Formula	Symmetry	Functional	Remark	Highest Γ-point phonon frequency [cm^-1]
RbNaAuSb	Ama2	GGA-PBEsol	without LO-TO splitting	185